Calculated properties

r²SCAN gives a Ga atom (bonded to 5 O; to 4 O without the defect; 3.65 Å from the defect) at an O vacancy holding one H (charge -1; as H on metal; the missing O was bonded to 1 In, 1 Ga and 2 Zn; nearest metals Ga at 1.2 Å, Ga at 1.7 Å, Ga at 2.8 Å, Zn at 3.0 Å and In at 3.3 Å) in amorphous InGaZnO₄ generated with a cooling rate of 3 K/ps (remark: not checked against measurements; a learned potential made the glass; it may ionize in a larger cell; metals trap two of the electrons, and in HSE06 such forms are almost never as stable as charge +1; without the cell's charged background, about 0.2 eV higher per unit of positive charge; with the core hole its sign may differ) an initial-state chemical shift of the Ga 1s binding energy from its mean in the defect-free film of 0.12 eV and a Ga 1s binding energy shift without final-state effects, relative to the same atom in the absence of the defect of 0.02 eV.
rev-vdW-DF2//r2SCAN+rVV10 predicts that the reaction O-H* + Ru(cymene)(chd) → O-Ru(cymene)(chd·H)* (Ru(cymene)(chd) = (1,3-cyclohexadiene)(p-cymene)ruthenium) on amorphous SiO₂ surface with an OH density of 4.1 nm⁻² (1.45 nm² surface unit cell) (remark: r2SCAN+rVV10 missed its lab check on barriers; a lower path may exist; one patch of a glass that a learned potential made; the saddle may be that of another motion; the slab has a lower form) has an ETS − EIS, with the adsorbed state as initial state (IS) of 0.65 eV and a transition-state energy referenced to the reactants at infinite separation of -0.48 eV.
RPA+rSE@PBEsol//r2SCAN+rVV10 gives AlMe3 adsorbed on hydroxylated monoclinic HfO2(001), with 7.6 bridging OH per nm² (coverage 0.95 per nm², intact) (remark: not checked against measurements; counts from the monomer, though the vapour can be largely dimers) an adsorbate binding energy Eb (more negative = stronger binding) of -1.72 eV.